1T-MnSe$_2$ (space group P$\bar{3}$m1)
functional: r²SCAN+rVV10
net magnetization: 1.0 μB/atom
measured: MnSe2 (P-3m1): saturation moment per atom 1.3 μB (monolayer, film, approximate, MBE-grown on GaSe-seeded GaAs)

KRhS$_4$U$_2$ (space group Cmcm)
functional: r2SCAN meta-GGA
net magnetization: 0.6 μB/atom

Au$_2$Ba$_5$Zn (space group I4/mcm)
functional: r2SCAN meta-GGA
net magnetization: 0.0 μB/atom

AgBr$_5$CuNa (space group C2/c)
functional: r²SCAN+U+rVV10
net magnetization: 0.0 μB/atom